Computed values

PBEsol+DMFT predicts that B on the C site in tetragonal MnC4N6 (manganese dicyanamide) in P42/mnm (6.25% B) (remark: not the ground state) has a largest lasting moment of a d shell in the paramagnet of 4.788 μB and a largest instantaneous moment of a d shell of 4.809 μB.
DFT-r2SCAN gives the (101) surface of tetragonal CuNb2 in I4/mcm (3.8 Å film) a mean distance to the nearest neighbour of 2.499 Å, a distance between the film's outermost nuclei of 2.157 Å and a shortest distance between two atoms of 2.446 Å.
DFT-PBEsol predicts that a neutral Zr self-interstitial in tetragonal GaNSc2Zr in P4/mmm (30-atom cell) has a density of states within about 0.4 eV of the Fermi level of 0.546 states/eV per atom.
DFT-PBEsol gives Pb on the Sn site (6-fold site) in trigonal As2Se6Sn3 in P-3 (1 in 9) a substitution energy of -0.20 eV.
SOGGA predicts that tetragonal Al2CoNi2Pt in P4mm has a magnetic moment of 0.24 μB/atom.
DFT-HSE06 predicts that Cl on the O site (next to 6 Cd) in monoclinic ordered Cd0.8Hg0.2O in C2/m (1 in 15) (remark: doubtful: it includes the strain energy of another functional's geometry) has a substitution energy of 1.08 eV.
PET-MAD-S 1.6 (machine-learned potential) predicts that monoclinic As3B5Sb2 in C2 has a shear modulus (Hill average) of 104.0 GPa, a Young's modulus (Hill average) of 242.3 GPa, a Poisson's ratio (Hill average) of 0.165, a Vickers hardness (empirical estimate) of 15.71 GPa, a longitudinal speed of sound in a polycrystal of 6.768 km/s and a transverse speed of sound in a polycrystal of 4.288 km/s.
DFT-HSE06 gives neutral Pt on the Ir site in hexagonal In3Ir2Mg3Pt in P-62m (27-atom cell, from the pure elements) (remark: doubtful: it includes the strain energy of another functional's geometry) a formation energy of -0.89 eV.
DD-RSH-CAM gives a neutral F vacancy (site 2 of 2) in CsH4MnO2F4 in C2/c (24-atom cell) (remark: doubtful) a calculated widest gap near the Fermi level of 7.018 eV.
rev-vdW-DF2 predicts that HfZrWTiTe8 in C2 has a volume of 27.4 Å³/atom.
HSE12 predicts that the (10-10) surface of hexagonal Ga3Pt2Sc3 in P-62m (6.1 Å film) has a work function of 3.42 eV.
WC gives orthorhombic ordered Mg0.5Cd0.5S0.75Se0.25 in Amm2 a calculated band gap of 1.58 eV.
PET-OMat-S (machine-learned potential) predicts that trigonal Co7Ni2 in P-31m (remark: without LO-TO splitting) has a highest zone-center phonon of 259 cm-1.
DFT-r2SCAN predicts that the (110) surface of Po in Pm-3m (11.7 Å film) has a work function of 4.55 eV.
HISS gives Mo substituting for Ta in GdTaO4 in P2/c (25% Mo) a calculated gap between filled and empty levels of 2.931 eV, a net spin moment of the cell of 29 μB and a largest spin moment on one atom of 6.944 μB.
rMS-RPBEl predicts that a freestanding sheet of rhombohedral CaIMgSb in R-3m (1 layer) has an electron affinity of 3.44 eV.